Computed values

When Na₂Bi₂HfTi₂O₁₀ (P2₁/c) is calculated with r2SCAN+rVV10, without spin-orbit coupling, averaged at 300 K, over all directions, the mean hole effective mass mh* is 6.36 mₑ. We ran r2SCAN+rVV10 on TlIn₇P₈ (P4̄2m) and found that its ρ is 5.07 g cm⁻³, its energy above the convex hull of competing phases is 28 meV/atom and its E_coh is 3.36 eV per atom.